{"compound": "(1 0 0)-oriented LaPt2ZnSi surface", "space_group": "P4/nmm", "system": "8.4 Å thick film", "method": "DFT (r2SCAN)", "vacuum work function [eV]": 3.64}
{"compound": "(0 1 0)-oriented LaNi2Zn5 surface", "space_group": "Immm", "system": "7.2 Å thick film", "method": "DFT (r2SCAN)", "vacuum work function [eV]": 3.93}
{"compound": "(0 1 0)-oriented Ti3S surface", "space_group": "Cmcm", "system": "9.2 Å thick film", "method": "DFT (r2SCAN)", "vacuum work function [eV]": 4.08}
{"compound": "(1 0 0)-oriented AuSn5Sb4 surface", "space_group": "I4/mmm", "system": "4.2 Å thick film", "method": "DFT-PBEsol", "vacuum work function [eV]": 4.50}
{"compound": "HfZr2", "space_group": "P6/mmm", "system": "(10-10) surface, 8.6 Å film", "method": "r2SCAN+SOC", "vacuum work function [eV]": 3.22}
{"compound": "CoPt3Se8", "space_group": "R-3m", "system": "sheet, layer number N = 1", "method": "hybrid DFT (HSE06)", "vacuum work function [eV]": 6.02}
{"compound": "Mn3Rh", "system": "(111) film, thickness ≈ 8 Å, Fe substituted for the outermost Mn", "method": "DFT (r2SCAN)", "remark": "doubtful: the cells may be in different spin or electronic states, so their differences needn't come from the stated change", "vacuum work function [eV]": 4.89}
{"compound": "(10-10)-oriented Ta2RuAl3 surface", "space_group": "P6_3/mmc", "system": "8.8 Å thick film", "method": "DFT (r2SCAN)", "vacuum work function [eV]": 4.10}
{"compound": "(1 0 0)-oriented LaFeCN surface", "space_group": "P4/nmm", "system": "3.6 Å thick film", "method": "DFT-PBEsol", "vacuum work function [eV]": 2.90}
{"compound": "(1 0 0)-oriented SrCu2Si2 surface", "space_group": "I4/mmm", "system": "8.3 Å thick film", "method": "DFT (r2SCAN)", "vacuum work function [eV]": 3.85}
{"compound": "Sr2In3Bi2", "space_group": "C2/m", "system": "(100) surface, 5.6 Å film", "method": "hybrid DFT (HSE06)", "remark": "doubtful", "vacuum work function [eV]": 3.35}
{"compound": "HfTaSi", "system": "(001) film, thickness ≈ 7 Å, indices referred to the ordered cell, Zr substituted for the outermost Hf", "method": "DFT-PBEsol", "vacuum work function [eV]": 3.20}
{"compound": "(1 1 0)-oriented Ag2CuIn4 surface", "space_group": "C2/m", "system": "4.1 Å thick film", "method": "hybrid DFT (HSE06)", "vacuum work function [eV]": 4.01}
{"compound": "(1 1 0)-oriented Ni2AgCuIn8 surface", "space_group": "P422", "system": "9.3 Å thick film", "method": "hybrid DFT (HSE06)", "vacuum work function [eV]": 4.46}
{"compound": "(1 0 0)-oriented Pt7ZnSi2 surface", "space_group": "I4/mmm", "system": "7.9 Å thick film", "method": "hybrid DFT (HSE06)", "vacuum work function [eV]": 5.13}
{"compound": "(1 0 0)-oriented BaCuSi surface", "space_group": "P4/nmm", "system": "8.3 Å thick film", "method": "rVV10", "vacuum work function [eV]": 3.09}
{"compound": "(1 0 0)-oriented Ti5Pd surface", "space_group": "Cmmm", "system": "6.6 Å thick film", "method": "DFT (r2SCAN)", "vacuum work function [eV]": 4.25}
{"compound": "(10-10)-oriented Y4AuCu2Zn surface", "space_group": "R-3m", "system": "5.7 Å thick film", "method": "DFT (r2SCAN)", "vacuum work function [eV]": 3.25}
{"compound": "BaMnN3", "system": "(100) film, slab thickness of about 8 Å, surface indexed in the ordered cell", "method": "DFT-PBEsol", "vacuum work function [eV]": 3.76}
{"compound": "(0 0 1)-oriented LaAlGe2 surface", "space_group": "Cmcm", "system": "4.7 Å thick film", "method": "DFT (r2SCAN)", "vacuum work function [eV]": 4.03}
{"compound": "(1 0 0)-oriented SrPdRuGe2 surface", "space_group": "I-4m2", "system": "8.4 Å thick film", "method": "DFT (r2SCAN)", "vacuum work function [eV]": 3.92}
{"compound": "Mg2PdSn2", "system": "(101) film, slab thickness of about 9 Å, surface indexed in the ordered cell", "method": "DFT-PBEsol", "vacuum work function [eV]": 3.83}
{"compound": "CaNiSi2", "space_group": "P63/mmc", "system": "(11-20) surface, 7.7 Å film", "method": "DFT-PBEsol", "vacuum work function [eV]": 4.01}
{"compound": "(1 1 0)-oriented HfPdAgIn surface", "space_group": "F-43m", "system": "11.6 Å thick film", "method": "DFT (r2SCAN)", "vacuum work function [eV]": 4.32}
{"compound": "NiNb2S4Se2", "system": "sheet", "method": "r2SCAN+SOC", "vacuum work function [eV]": 5.50}
{"compound": "(0 0 1)-oriented Pu surface", "space_group": "Fddd", "system": "10.5 Å thick film", "method": "DFT (r2SCAN)", "vacuum work function [eV]": 3.47}
{"compound": "(11-20)-oriented BaSrPdAl surface", "space_group": "R3m", "system": "11.0 Å thick film", "method": "hybrid DFT (HSE06)", "vacuum work function [eV]": 2.71}
{"compound": "NbAu2Ag", "space_group": "P4/mmm", "system": "(110) surface, 4.1 Å film", "method": "DFT (r2SCAN)", "vacuum work function [eV]": 4.40}
{"compound": "MoCr4", "space_group": "I4/m", "system": "(101) surface, 10.6 Å film", "method": "r2SCAN+rVV10", "vacuum work function [eV]": 4.19}
{"compound": "(1 1 0)-oriented Ba4CaAg surface", "space_group": "P4/mmm", "system": "8.7 Å thick film", "method": "r2SCAN+SOC", "vacuum work function [eV]": 2.30}
{"compound": "(10-10)-oriented PdSn surface", "space_group": "P6_3/mmc", "system": "14.1 Å thick film", "method": "DFT (LDA)", "vacuum work function [eV]": 4.46}
{"compound": "HfTiGe4", "space_group": "C2/m", "system": "(110) surface, 11.8 Å film", "method": "hybrid DFT (HSE06)", "vacuum work function [eV]": 4.33}